First-principles data

orthorhombic MgTe<sub>2</sub>O<sub>5</sub> (010) on rhombohedral InSe (0001) / r2SCAN+rVV10 / work of separation: 0.25 J/m² / shortest distance across: 3.04 Å / interface dipole: 0.23 eV
Pnma YF3(010) on I-42d CuGaSe2(110) / r2SCAN+rVV10 / work of separation: 0.33 J/m² / shortest distance across: 1.89 Å / interface dipole: -0.27 eV
1T-PdTe<sub>2</sub> (0001)/orthorhombic RuAs<sub>2</sub> (010) contact / r2SCAN+rVV10 with HSE06 band edges (remark: this method failed a lab check: a barrier's change between two metals on one substrate) / electron barrier: 0.04 eV / hole barrier: 0.95 eV
hexagonal AlN (10-10) deposited on rhombohedral CuGaO<sub>2</sub> (11-20) / r2SCAN+rVV10 with HSE06 band edges / valence offset (film less substrate): -0.32 eV / conduction offset (film less substrate): 2.89 eV
NiRu on amorphous ZrO2 / DFT-r2SCAN (remark: a learned potential made the glass) / work function of the parted electrode: 4.462 eV / unrelaxed work of separation: 1.981 J/m²
1T-PdTe<sub>2</sub> (0001) on perovskite YScO<sub>3</sub> (110) / r2SCAN+rVV10 / shortest distance across: 2.06 Å / interface dipole: 1.57 eV
In<sub>x</sub>Ga<sub>1−x</sub>Sb (x = 0.4375)/InAs<sub>1−x</sub>Sb<sub>x</sub> (x = 0.3125) heterojunction on InAs<sub>0.625</sub>Sb<sub>0.375</sub>(001) / HSE06 + SOC (remark: a layer has next to no gap) / electron barrier from the first layer into the second: -0.593 eV / hole barrier from the first layer into the second: 0.303 eV / computed first layer's gap: 0.258 eV / computed second layer's gap: -0.032 eV
TaIr on GaN(0001) / DFT-r2SCAN / interface energy: 1.96 J/m²
tetragonal InGaAs<sub>2</sub> (100) [zincblende (110)] deposited on tetragonal CuInSe<sub>2</sub> (110) / r2SCAN+rVV10 (remark: not checked against measurements) / valence offset (film less substrate): -0.05 eV / conduction offset (film less substrate): 0.17 eV
columbite MgNb<sub>2</sub>O<sub>6</sub> (100) deposited on HfO<sub>2</sub> (011) (Pbca) / r2SCAN+rVV10 with HSE06 band edges / valence offset (film less substrate): -0.52 eV / conduction offset (film less substrate): -1.34 eV
AlAs0.0625P0.1875Sb0.75/ZnTe on GaSb(110) / HSE06 + SOC (remark: this method failed a lab check: barrier for electrons) / electron barrier from the first layer into the second: 0.267 eV
erbium dihydride contact on 6H-SiC(0001) / r2SCAN with HSE06 band edges (remark: this method failed its lab check; 4f levels left out) / electron barrier: 1.17 eV / hole barrier: 1.74 eV
Si→C substitution at the TiSi(101)/Si(001) junction interface, 0.84×10¹⁴ per cm² / DFT-r2SCAN (remark: another sort of site lies lower; an idealized interface; this method failed its lab check) / segregation energy (from the interior of Si): -0.13 eV / segregation energy (from the interior of TiSi): -0.77 eV / shift of the electron barrier (doped less clean): 0.01 eV
zinc-blende AlSb (110) on orthorhombic Sr<sub>2</sub>SnS<sub>4</sub> (100) / r2SCAN+rVV10 / work of separation: 0.73 J/m² / shortest distance across: 2.37 Å / interface dipole: 1.37 eV
Nb3Ga2 on O-terminated diamond(110) / r2SCAN with HSE06 band edges (remark: this method failed its lab check) / electron barrier: 3.21 eV / hole barrier: 2.08 eV
cubic ZrO<sub>2</sub> (111) on marcasite-type OsSb<sub>2</sub> (110) / r2SCAN+rVV10 / work of separation: 0.54 J/m² / shortest distance across: 2.10 Å / interface dipole: -0.05 eV